{"formula": "hexagonal wurtzite AlN containing boron on 16.7% of cation sites, arranged as whole columns along [0001]", "case": "stress-free, Al40B8N48 cell, single domain", "xc": "r²SCAN", "remark": "not checked against measurements", "piezoelectric constant e33 [C/m2]": 1.36, "piezoelectric constant e31 [C/m2]": -0.50, "piezoelectric constant e15 [C/m2]": -0.17, "e31,f [C/m2]": -0.93}
{"formula": "gas-phase reaction SiF2(CH3)2 → SiF2CH2 + CH4", "xc": "transition-state theory on CCSD(T)//PBE0-D3(BJ) with Lindemann falloff", "remark": "the same calculation in ωB97M-V missed its lab check on main-group rates", "common logarithm of the gas-phase rate coefficient in s⁻¹ at 300 °C, N2 pressure 100 Pa": -22.2}
{"formula": "amorphous indium zinc oxide with an atomic In:Zn ratio of 5:1", "case": "In atom (bonded to 6 O; 2.63 Å from the defect) at interstitial H (charge +1; as a hydroxyl; nearest metals In at 2.4 Å, In at 2.5 Å, In at 2.6 Å, In at 2.8 Å and In at 3.3 Å)", "xc": "r²SCAN", "remark": "such values missed their lab check, which had only other elements; a learned potential made the glass", "¹¹⁵In quadrupole coupling C_Q (eQV_zz/h) [MHz]": 296, "asymmetry ηQ of the quadrupole coupling tensor": 0.72}
{"formula": "gas-phase reaction Ge(iPr-amd)2 + H2O → Ge(OH)(iPr-amd) + HiPr-amd", "case": "iPr-amd: N,N'-diisopropylacetamidinato", "xc": "transition-state theory on ωB97M-V//PBE0-D3(BJ)", "remark": "not checked against measurements; the reactants first form a complex; the barrier from the reactants' complex may be much higher", "log10 of the pseudo-first-order rate constant in s⁻¹ at 100 Pa of co-reactant and 200 °C": 1.9, "log10 of the pseudo-first-order rate constant in s⁻¹ at 100 Pa of co-reactant and 300 °C": 2.0, "log10 of the pseudo-first-order rate constant in s⁻¹ at 100 Pa of co-reactant and 400 °C": 2.0}
{"formula": "am-In2O3", "case": "O atom (bonded to 4 In; 3.19 Å from the defect) at interstitial H (charge -1; as H on metal; nearest metals In at 1.9 Å, In at 2.0 Å, In at 2.8 Å, In at 2.8 Å and In at 3.1 Å)", "xc": "r²SCAN", "remark": "not checked against measurements; a learned potential made the glass; usually not the lowest form at this charge; includes a lasting rearrangement of the glass; without the cell's charged background, about 0.2 eV higher per unit of positive charge; with the core hole its sign may differ", "initial-state O 1s core-level shift (CLS) from the mean O binding energy in the defect-free film [eV]": 0.27, "ΔEB(O 1s, initial state) with respect to the same site in the defect-free cell [eV]": -0.15}
{"formula": "amorphous gallium zinc oxide with an atomic Ga:Zn ratio of 1:5", "case": "O atom (bonded to 1 Ga and 3 Zn; 3.67 Å from the defect) at an O vacancy (charge +2; the missing O was bonded to 4 Zn; nearest metals Zn at 2.4 Å, Zn at 2.5 Å, Zn at 2.5 Å, Zn at 2.7 Å and Zn at 3.6 Å)", "xc": "HSE06 on r2SCAN geometries", "remark": "such values missed their lab check; a learned potential made the glass", "¹⁷O quadrupolar coupling constant C_Q [MHz]": -2.61}
{"formula": "gaseous RuCp(CO)", "case": "name: carbonyl(cyclopentadienyl)ruthenium", "xc": "r2SCAN-D4//ωB97X-D3(BJ)", "remark": "not checked against measurements", "vertical IP [eV]": 6.69, "adiabatic ionisation potential (AIP) [eV]": 6.59, "EA_v [eV]": 1.05, "electron affinity (adiabatic) [eV]": 1.34, "anion vertical detachment energy [eV]": 1.49}
{"formula": "*CH3NH2 → *CH3 + *NH2 on the Si-terminated (112) facet of tetragonal-phase WSi2", "xc": "harmonic transition-state theory on rev-vdW-DF2", "remark": "this method missed its lab check on barriers", "lg(k_fwd/s⁻¹) at 200 °C": -2.9, "lg(k_fwd/s⁻¹) at 300 °C": -0.1, "lg(k_fwd/s⁻¹) at 400 °C": 1.8, "log10 of the reverse rate coefficient in s⁻¹ per surface site at 300 °C, for unit coverages of the reacting species": -13.1, "log10 γ at 300 °C, γ = reaction probability per gas-surface collision": -6.3}